| formula | case | functional | result |
|---|---|---|---|
| Mo(110), with half a layer of O in threefold hollows (2×1) | reaction aniline → C6H6N* + H* (by C-H scission, on the surface's metal atoms), 1.12 nm² cell | r²SCAN+rVV10 | d$_{TS}$(C–H) of the bond cleaved in the reaction 1.58 angstrom; lower limit of the transition-state imaginary frequency 510 cm⁻¹ |
| clean Ru(0001) | reaction triazole → C2H2N3* + H* (by C-H scission; triazole = 1,2,4-triazole), 1.01 nm² surface unit cell | r²SCAN+rVV10 | d$_{TS}$(C–H) of the bond cleaved in the reaction 1.13 angstrom; lower limit of the transition-state imaginary frequency 90 cm⁻¹; zero-point energy correction to the transition-state energy relative to the separated reactants -0.03 eV |
| clean W(110) | reaction SiMe(NMe2)3 → C7H20N3Si* + H* (by C-H scission; SiMe(NMe2)3 = tris(dimethylamino)(methyl)silane), 1.13 nm² surface unit cell | r²SCAN+rVV10 | d$_{TS}$(C–H) of the bond cleaved in the reaction 1.36 angstrom; lower limit of the transition-state imaginary frequency 908 cm⁻¹ |